r2SCAN+rVV10 predicts that CoCp(CO)2 adsorbed on bare InP(110) (coverage 0.68 per nm², intact) has a shortest bond from adsorbate Co to surface In of 2.92 Å and a maximum adsorption-induced Co–C bond length change of 0.023 Å.